MoZrNbN2 (space group R3m, no. 160) by DFT (r2SCAN) => N(E) within ~0.2 eV of E_F 0.404 states/eV per atom